compound  system  method  remark  result
OH-terminated α-cristobalite SiO2(101) with 4.9 single Si-OH groups per nm²  band of the O-H stretch of OH bonded to Si (one mode per cell) at the reacting site before the step O-SiMe3* + SiH2(NEt2)2 → O-SiH2(NEt2)* + SiMe3(NEt2) (earlier: SiMe3(NMe2) binds at O-H and loses NMe2 as HNMe2), 1.6 nm² cell  r2SCAN+rVV10  such values missed their lab check in r2SCAN+rVV10  wave number (harmonic) 3783 cm-1; band position with Morse anharmonic correction 3595 cm-1; harmonic freq. (deuterated, H → D) 2755 cm-1
clean Co(0001)  ordered monolayer of the alkyne C12H5F17 (R-C≡CH → RCC* + ½ H2, R = 1H,1H,2H,2H-perfluorodecyl), 3.17 molecules per nm², 1 per cell  rev-vdW-DF2  not checked against measurements; uncertain by about 0.2 μB  m_spin(coated FM slab) − m_spin(uncoated FM slab) -1.5 μB per molecule
GaN with dual cation substitution by Be (4.17%) and Si (4.17%) in the layered-hexagonal (h-BN-type) phase, layers held planar  stress-free, one quasi-random Ga44Be2Si2N48 cell  GGA-PBEsol  not checked against measurements  relative energy with respect to the wurtzite phase 459.5 meV per formula unit
(2×1)-O phase on Mo(110), with half a monolayer of O in threefold hollow sites  one impact of a neutral 15 eV Ar atom, incident along the normal, aimed at a point 0.1 Å from the highest atom, which is O, on a line that passes 0.10 Å from O 1.1 Å above the top and 1.65 Å from Mo at the top, slab at 0 K, depths below the host's highest atom, negative above it  r2SCAN molecular dynamics  one trajectory, not a mean  E_kin of the projectile at 94.7 fs 1.72 eV; E_kin of the projectile at 115.7 fs 1.83 eV; E_kin of the projectile at 136.7 fs 1.84 eV; E_kin of the projectile at 157.7 fs 1.82 eV